First-principles data

formula, space group, theory, remark, formation energy [eV/atom]
SnGe2O6, P-31m, DFT (LDA), -, -2.02
AgIn₂NaTe₄, No. 121, OFR2, -, -0.45
orthorhombic inverse perovskite Ca₃OSi, No. 62, r²SCAN+rVV10, doubtful: it includes the strain energy of another functional's geometry, -1.67
Mg3Cu2O5, Immm, DFT-r2SCAN, -, -1.81
AgCrPd₂, No. 123, DFT-HSE06, doubtful: it includes the strain energy of another functional's geometry, -0.16
AgAl₂CuNi₂, No. 38, r²SCAN+rVV10, -, -0.26
BeS₃Se₂Zn₄, No. 160, DFT-PBEsol, -, -0.77
AuGa₄PdZr₂, No. 38, DFT-r2SCAN, -, -0.61
Ag₅Sn, No. 155, AM05, -, -0.03
Mn₆SSeTe₄, No. 156, DFT-r2SCAN, -, -0.66
ordered Sn₀.₅Si₀.₅O₂, No. 65, SevenNet-l3i5 (machine-learned potential), -, -2.00
Al₃LuO₉Sc₂, No. 156, LAK, doubtful: it includes the strain energy of another functional's geometry, -3.27